{"formula": "Hf-Zn compound Hf3Zn", "sg": "No. 221", "xc": "DFT-HSE06", "longitudinal speed of sound in a polycrystal [km/s]": 3.694, "transverse speed of sound in a polycrystal [km/s]": 2.007, "elastic Debye temperature [K]": 244.7}
{"formula": "HgGaAlTe2Se2", "sg": "C2", "xc": "DFT-PBEsol", "longitudinal speed of sound in a polycrystal [km/s]": 3.140, "transverse speed of sound in a polycrystal [km/s]": 1.770, "elastic Debye temperature [K]": 191.9}
{"formula": "Sr-Pd-Zn compound SrPdZn4", "sg": "No. 216", "xc": "DFT-PBEsol", "longitudinal speed of sound in a polycrystal [km/s]": 3.936, "transverse speed of sound in a polycrystal [km/s]": 1.875, "elastic Debye temperature [K]": 246.1}
{"formula": "Y6Al2O (yttrium aluminum oxide)", "sg": "No. 225", "xc": "PET-OMAD-S (machine-learned potential)", "longitudinal speed of sound in a polycrystal [km/s]": 4.977, "transverse speed of sound in a polycrystal [km/s]": 2.913, "elastic Debye temperature [K]": 335.3}